Simulation summary

V3Mo [Cmcm], (010) slab, 8.4 Å slab; HSE06 hybrid DFT; work function: 4.73 eV
Ge3C2 [Imm2], (110) slab, 8.1 Å slab; HSE06 hybrid DFT; ionization potential: 4.86 eV
D019 Ni3Sn, (0001) slab, 4.2 Å slab; r2SCAN meta-GGA; mean distance to the nearest neighbour: 2.473 Å; distance between the film's outermost nuclei: 2.596 Å; shortest distance between two atoms: 2.414 Å
YbCr2Si2 [I4/mmm], (100) slab, 3.7 Å slab; DFT (PBEsol); mean distance to the nearest neighbour: 2.445 Å; distance between the film's outermost nuclei: 2.344 Å; shortest distance between two atoms: 2.269 Å